Computed values

According to rev-vdW-DF2//r2SCAN+rVV10, the reaction [C2H2N3]* + HfCl4 → Cl* + [C2H2N3]HfCl3 at a full inhibitor layer of 1,2,4-triazole (bound by triazole + OH* → C2H2N3* + H2O; 3.4 per nm²) on amorphous SiO2 with 4.1 OH per nm² (1.45 nm² cell) (remark: not checked against measurements; an unconfirmed saddle; one patch of a glass that a learned potential made; the slab has a lower form) has a transition-state energy relative to the separated reactants of 0.42 eV and an E_a from the adsorbed state of 1.76 eV.
According to r2SCAN+rVV10, the reaction [C7H5O2]* + MoCl5 → Cl* + [C7H5O2]MoCl4 at a full inhibitor layer of benzoic acid (bound by PhCOOH + NH2* → C7H5O2* + NH3; 4.3 per nm²), less one molecule per cell, on amorphous Si3N4 with 4.3 NH2 and 4.3 NH per nm² (1.16 nm² cell) (remark: not checked against measurements; its edge-sharing tetrahedra may be unusually reactive; one patch of a glass that a learned potential made; the slab has a lower form) has a transition-state energy relative to the separated reactants of 1.54 eV, an E_a from the adsorbed state of 2.22 eV, a ΔE, separated reactants → adsorbed products of -0.29 eV and a reaction energy from the separated reactants to the separated products of 0.17 eV.
According to r2SCAN+rVV10, the reaction Si-O + H2 → Si-H + H-O of one molecule with one Si-O bond in a-SiOCN containing 11 at.% H (Si40O40N18C10H14 cell) (at one 1.62 Å bond picked as typical, with the attacked Si bonded to 3 O and 1 N, and the leaving O to 2 Si at an angle of 120° to the bond) (remark: barely checked against measurements; the glass is a bond-switching model; probably about 0.2 eV too low, to judge by coupled cluster on molecules; the attacked bond doesn't fully break) has an energy of the activated complex relative to the free gas and the bare glass of 2.78 eV and a barrier height from the molecule's lowest-energy configuration adjacent to the bond of 2.87 eV.
According to r2SCAN+rVV10, the reaction Ru(EtCp)2 → C14H17Ru* + H* (by C-H scission, on the surface's metal atoms; Ru(EtCp)2 = bis(ethylcyclopentadienyl)ruthenium) at a full inhibitor layer of hexafluoroacetylacetone (enol) (bound by Hhfac → C5HO2F6* + ½ H2; 2.8 per nm²) on bare TiN(100) (1.78 nm² cell) (remark: not checked against measurements; from a constrained structure, not a true saddle; its electronic state is in doubt) has a transition-state energy relative to the separated reactants of 2.44 eV, an E_a from the adsorbed state of 3.08 eV and a ΔE_TS = E_TS(with inhibitor) − E_TS(without inhibitor), best site on each surface of 2.11 eV.
At the r2SCAN+rVV10 level, the reaction Ru(tmm)(CO)3 → Ru(tmm)(CO)2* + CO* (Ru(tmm)(CO)3 = tricarbonyl(trimethylenemethane)ruthenium) at a full inhibitor layer of trichloro(propyl)silane (bound by Si(nPr)Cl3 → SiC3H7Cl* + 2 Cl*; 1.3 per nm²), less one molecule per cell, on bare (0001) face of ruthenium (1.57 nm² cell) (remark: not checked against measurements; the inhibitors move aside, over an unknown barrier) shows a transition-state energy relative to the separated reactants of -3.82 eV, a ΔE_TS = E_TS(with inhibitor) − E_TS(without inhibitor), best site on each surface of 0.11 eV and a ΔE, separated reactants → adsorbed products of -3.94 eV.
According to optB88-vdW//r2SCAN+rVV10, the reaction HfCl4 → HfCl3* + Cl* at a full inhibitor layer of 1,3-diisopropylimidazol-2-ylidene (bound by IiPr → C9H15N2* + ½ H2; 1.3 per nm²) on bare W(110) (1.48 nm² cell) (remark: not checked against measurements) has a transition-state energy relative to the separated reactants of -2.12 eV, an E_a from the adsorbed state of 0.03 eV, a ΔE_TS = E_TS(with inhibitor) − E_TS(without inhibitor), best site on each surface of 0.32 eV and a ΔE, separated reactants → adsorbed products of -2.29 eV.
At the rev-vdW-DF2//r2SCAN+rVV10 level, the reaction O-H* + Mo(PhEt)2 → O-Mo(PhEt)(PhEt·H)* (Mo(PhEt)2 = bis(ethylbenzene)molybdenum) at a full inhibitor layer of ethanol (bound by EtOH + OH* → C2H5O* + H2O; 5.4 per nm²), less one molecule per cell, on a-Al2O3 with a surface OH coverage of 7.2 per nm² (1.11 nm² cell) (remark: not checked against measurements; a spectator ligand has slipped on or left its metal; an unconfirmed saddle; one patch of a glass that a learned potential made; the slab has a lower form) shows a transition-state energy relative to the separated reactants of 1.83 eV and a ΔE_TS = E_TS(with inhibitor) − E_TS(without inhibitor), best site on each surface of 1.37 eV.
At the ωB97M-V//r2SCAN+rVV10 level, the reaction O-H* + HfCp2Cl2 → O-Hf(C5H5)Cl2* + CpH (HfCp2Cl2 = dichlorobis(cyclopentadienyl)hafnium) at a full inhibitor layer of acetic acid (bound by AcOH + OH* → C2H3O2* + H2O; 6.7 per nm²), less one molecule per cell, on a-HfO2 with a surface OH coverage of 6.7 per nm² (1.19 nm² cell) (remark: not checked against measurements; a surface atom is drawn up, over an unknown barrier; from a constrained structure, not a true saddle; one patch of a glass that a learned potential made; the true top may be higher) shows a transition-state energy relative to the separated reactants of 0.54 eV, an E_a from the adsorbed state of 1.42 eV and a ΔE_TS = E_TS(with inhibitor) − E_TS(without inhibitor), best site on each surface of 1.20 eV.
According to rev-vdW-DF2//r2SCAN+rVV10, the reaction MoO2(acac)2 → MoO(acac)2* + O* (MoO2(acac)2 = bis(acetylacetonato)dioxomolybdenum) at a full inhibitor layer of acetic acid (bound by AcOH → C2H3O* + O* + ½ H2; 3.9 per nm²) on bare (110) face of molybdenum (1.54 nm² cell) (remark: not checked against measurements) has a transition-state energy relative to the separated reactants of -1.80 eV, an E_a from the adsorbed state of 0.50 eV and a ΔE_TS = E_TS(with inhibitor) − E_TS(without inhibitor), best site on each surface of 3.90 eV.